{"compound": "indium gallium zinc oxide", "space_group": "P2/m", "system": "point defect Ag_{Ga}, Ga and Zn ordered in rows, charge +1, spin 1/2, about Cs symmetry, nucleus: O with 2 Zn at 1.99 to 2.00 Å, 1 Ga at 2.14 Å and 1 Ag at 2.25 Å, with the most spin", "method": "HSE06", "isotropic ¹⁷O hyperfine constant A_iso [MHz]": -45.4, "anisotropic ¹⁷O hyperfine coupling constant b (A∥ = a + 2b) [MHz]": -97.7, "¹⁷O quadrupolar coupling constant CQ [MHz]": -12.1, "asymmetry of the EFG tensor": 0.08, "integrated spin magnetization in the atom's Voronoi volume [electrons]": 0.627, "local s-channel spin population (PAW-sphere projection) [electrons]": 0.010}
{"compound": "alpha-quartz SiO2", "space_group": "P3221", "system": "Sn on Si's site next to a vacancy of O, charge -1, spin 1/2, about C1 symmetry, nucleus: O with 2 Si at 1.61 to 1.63 Å, 3.76 Å from the atom with the most spin", "method": "r²SCAN on HSE06 geometries", "remark": "in a test radical the isotropic part was over 25% off the all-electron value", "isotropic ¹⁷O hyperfine constant A_iso [MHz]": -59.8, "anisotropic ¹⁷O hyperfine coupling constant b (A∥ = a + 2b) [MHz]": -9.26}
{"compound": "monoclinic hafnium dioxide", "system": "N_{O}-H_{i} associate, charge -1, spin 1/2, on the O site with 3 Hf at a mean 2.08 Å, about C1 symmetry, nucleus: O with 4 Hf at 2.11 to 2.26 Å, 2.2 Å from the atom with the most spin", "method": "HSE06", "remark": "this charge is never the stable one", "isotropic ¹⁷O hyperfine constant A_iso [MHz]": -1.04, "anisotropic ¹⁷O hyperfine coupling constant b (A∥ = a + 2b) [MHz]": -5.90, "¹⁷O quadrupolar coupling constant CQ [MHz]": -0.39, "asymmetry of the EFG tensor": 0.35, "integrated spin magnetization in the atom's Voronoi volume [electrons]": 0.080, "p-orbital spin population in the atom's PAW sphere [electrons]": 0.015}
{"compound": "α-aluminium oxide", "space_group": "R-3c", "system": "point defect As_{Al}, charge -1, spin 1/2, about C3 symmetry, nucleus: O with 3 Al at 1.82 to 1.92 Å and 1 As at 1.98 Å, 1.98 Å from the atom with the most spin, mean of 3 alike", "method": "r²SCAN on HSE06 geometries", "remark": "in a test radical the isotropic part was over 25% off the all-electron value", "isotropic ¹⁷O hyperfine constant A_iso [MHz]": 0.51, "anisotropic ¹⁷O hyperfine coupling constant b (A∥ = a + 2b) [MHz]": -5.01}
{"compound": "hafnium zirconate", "space_group": "Pc", "system": "point defect Al_{Hf}, polar orthorhombic phase, Hf and Zr in alternate (001) planes, charge +1, spin 1, about C1 symmetry, nucleus: O with 1 Al at 1.94 Å, 1 Zr at 2.41 Å and 1 Hf at 2.57 Å, with the most spin", "method": "HSE06", "remark": "a lower, rearranged state exists", "isotropic ¹⁷O hyperfine constant A_iso [MHz]": -27.5, "anisotropic ¹⁷O hyperfine coupling constant b (A∥ = a + 2b) [MHz]": -64.4, "¹⁷O quadrupolar coupling constant CQ [MHz]": -14.2, "asymmetry of the EFG tensor": 0.29, "integrated spin magnetization in the atom's Voronoi volume [electrons]": 0.900, "local s-channel spin population (PAW-sphere projection) [electrons]": 0.014}
{"compound": "beta-Ga2O3", "space_group": "C2/m", "system": "vacancy of Ga, charge -2, spin 1/2, on the Ga site with 4 O at a mean 1.84 Å, about Cs symmetry, nucleus: O with 4 Ga at 1.87 to 2.10 Å, 2.72 Å from the atom with the most spin, mean of 2 alike", "method": "r²SCAN on HSE06 geometries", "remark": "the state is in doubt; in a test radical the isotropic part was over 25% off the all-electron value", "isotropic ¹⁷O hyperfine constant A_iso [MHz]": -5.24, "anisotropic ¹⁷O hyperfine coupling constant b (A∥ = a + 2b) [MHz]": -6.20}